First-principles data

Formula  Space group  Theory  Elastic modulus C33 [GPa]  Elastic modulus C44 [GPa]  Polycrystalline Poisson's ratio ν (Hill average)
Hf3S2  I4/mmm, #139  rVV10  77.32  63.93  0.217